DFT-PBEsol gives BiScO3 (R3c) (remark: doubtful) a hole mass (harmonic mean over directions) of 1.983 m_e. PBE+U gives Mn3AsO4F3 (R3, No. 146) a magnetic moment of 0.00 μB per atom.